DFT results

crystal; symmetry; theory; result
Ba2MgS2BrCl; I4mm; r2SCAN meta-GGA; average volume per atom 29 Å3/atom
MgAgSe2O6; C2/m; HSE06 hybrid DFT; density of states within about 0.4 eV of the Fermi energy 0.170 states/eV per atom